Task: estimate the PBE result for Ga3AsSb2 [Imm2] (-2.4% uniaxial strain along [100], other dimensions held).
Answer: mean NN distance 2.542 angstrom, shortest center-to-vertex distance in the Ga coordination polyhedron 2.485 angstrom and largest Ga–ligand distance in the first coordination shell 2.677 angstrom

Task: estimate the PBEsol result for HgMg2SeTe2 [P3m1] (+2.4% biaxial strain in the (0001) plane, other dimensions held).
Answer: mean NN distance 2.729 angstrom, shortest center-to-vertex distance in the Hg coordination polyhedron 2.824 angstrom and largest Hg–ligand distance in the first coordination shell 2.844 angstrom

Task: estimate the PBEsol result for trigonal SnSi₁₁ [P3m1] (on the lattice of GeSi11).
Answer: mean NN distance 2.344 angstrom and mean distance between the tin site and the 4 closest atoms 2.491 angstrom

Q: What does r2SCAN give for cubic SnS₂O₆ [Pa3̄] (on the lattice of SnSe2O6)?
A: The mean NN distance is 1.607 angstrom and the mean distance between the sulfur site and the 3 closest atoms is 1.549 angstrom.

Q: What does PBEsol give for a two-dimensional crystal of ordered ZrS₀.₅SeTe₀.₅ (-1% biaxial strain in its plane)?
A: The mean NN distance is 2.635 angstrom, the height difference Δz between the highest and lowest atoms is 3.536 angstrom, the shortest center-to-vertex distance in the Se coordination polyhedron is 2.644 angstrom and the largest Se–ligand distance in the first coordination shell is 2.687 angstrom.

Q: What does PBEsol give for a two-dimensional crystal of BiSbS₃ (+1.5% uniaxial strain in its plane, at right angles to a shortest lattice vector, other dimensions held)?
A: The mean NN distance is 2.727 angstrom, the height difference Δz between the highest and lowest atoms is 6.480 angstrom, the shortest center-to-vertex distance in the Bi coordination polyhedron is 2.715 angstrom and the largest Bi–ligand distance in the first coordination shell is 2.954 angstrom.

Task: estimate the PBEsol result for tetragonal Ni₅Pt₂Fe [P4/mmm] (+1.5% biaxial strain in the (001) plane, other dimensions held).
Answer: mean NN distance 2.570 angstrom, shortest center-to-vertex distance in the Ni coordination polyhedron 2.567 angstrom and largest Ni–ligand distance in the first coordination shell 2.603 angstrom

Q: What does PBE give for monoclinic PtZrSb₂Cl₂ [P2/m] (on the lattice of ZrPtAs2Cl2)?
A: The mean NN distance is 2.549 angstrom and the mean distance between the antimony site and the 4 closest atoms is 2.674 angstrom.

Task: estimate the PBEsol result for tetragonal ordered Ba₀.₅Sr₀.₅TiO₃ [P4mm] (on the lattice of SrPbTi2O6).
Answer: mean NN distance 2.073 angstrom and mean distance between the barium site and the 8 closest atoms 2.760 angstrom

Q: What does PBE give for ZnS [P3m1] (+2.4% biaxial strain in the (0001) plane, other dimensions held)?
A: The mean NN distance is 2.380 angstrom, the shortest center-to-vertex distance in the S coordination polyhedron is 2.378 angstrom and the largest S–ligand distance in the first coordination shell is 2.403 angstrom.

Q: What does PBE give for Sn5Si3C4 [Pm] (on the lattice of Ge5Si3C4)?
A: The mean NN distance is 1.934 angstrom and the d_avg (Sn site to first-shell neighbours) is 2.145 angstrom.

Task: estimate the PBE+D3(BJ) result for Sn4S5Te3 [Cm] (+3% biaxial strain in the (100) plane, other dimensions held).
Answer: mean NN distance 2.713 angstrom, shortest center-to-vertex distance in the S coordination polyhedron 2.613 angstrom and largest S–ligand distance in the first coordination shell 2.715 angstrom

Q: What does PBEsol give for tetragonal ordered Sc₀.₆Ga₀.₄N [I4/mmm] (+3% biaxial strain in the (100) plane, other dimensions held)?
A: The mean NN distance is 2.139 angstrom, the shortest center-to-vertex distance in the Ga coordination polyhedron is 2.030 angstrom and the largest Ga–ligand distance in the first coordination shell is 2.252 angstrom.

Q: What does PBE give for trigonal NiCoGe [P3m1] (on the lattice of PdNiGe)?
A: The mean NN distance is 2.468 angstrom and the d_avg (Co site to first-shell neighbours) is 2.720 angstrom.

Task: estimate the PBE result for RuFe2Pt [P4/mmm] (on the lattice of RuFe2Ni).
Answer: mean NN distance 2.506 angstrom and mean distance between the platinum site and the 14 closest atoms 2.710 angstrom

Q: What does r2SCAN give for monoclinic CoCuSr₄N₄ [C2/m] (+1% biaxial strain in the (001) plane, other dimensions held)?
A: The mean NN distance is 2.098 angstrom, the shortest center-to-vertex distance in the Co coordination polyhedron is 1.672 angstrom and the largest Co–ligand distance in the first coordination shell is 1.672 angstrom.

Task: estimate the PBEsol result for monoclinic AuKH₂O₂ [Pm] (on the lattice of KAgH2O2).
Answer: mean NN distance 1.445 angstrom and mean distance between the gold site and the 9 closest atoms 2.482 angstrom

Task: estimate the PBEsol result for orthorhombic CuMgP [Pnma] (+2% biaxial strain in the (100) plane, other dimensions held).
Answer: mean NN distance 2.485 angstrom, shortest center-to-vertex distance in the P coordination polyhedron 2.422 angstrom and largest P–ligand distance in the first coordination shell 2.781 angstrom

Q: What does PBEsol give for orthorhombic Fe₄Ru [Fmmm] (+5.4% shear strain between [001] and [100])?
A: The mean NN distance is 2.359 angstrom, the shortest center-to-vertex distance in the Fe coordination polyhedron is 2.332 angstrom and the largest Fe–ligand distance in the first coordination shell is 2.950 angstrom.

Q: What does PBEsol give for tetragonal GeZrTi₂O₈ [I4̄m2] (on the lattice of HfZrTi2O8)?
A: The mean NN distance is 1.853 angstrom and the mean distance between the germanium site and the 8 closest atoms is 2.213 angstrom.

Q: What does PBE+D3(BJ) give for hexagonal GeC₃ [P6̄m2] (on the lattice of SiC3)?
A: The mean NN distance is 1.637 angstrom and the mean distance between the germanium site and the 3 closest atoms is 1.637 angstrom.

Task: estimate the PBEsol result for TaNbN2 [P-6m2] (+3.6% shear strain between [1-100] and [0001]).
Answer: mean NN distance 2.161 angstrom, shortest center-to-vertex distance in the Ta coordination polyhedron 2.156 angstrom and largest Ta–ligand distance in the first coordination shell 2.230 angstrom

Task: estimate the PBEsol result for a two-dimensional crystal of GaS (on the lattice of GaSe).
Answer: mean NN distance 2.394 angstrom, height difference Δz between the highest and lowest atoms 4.484 angstrom and mean distance between the sulfur site and the 3 closest atoms 2.394 angstrom

Q: What does PBE give for zinc-blende CdSe (+3% uniaxial strain along [001], other dimensions held)?
A: The mean NN distance is 2.713 angstrom, the shortest center-to-vertex distance in the Cd coordination polyhedron is 2.713 angstrom and the largest Cd–ligand distance in the first coordination shell is 2.713 angstrom.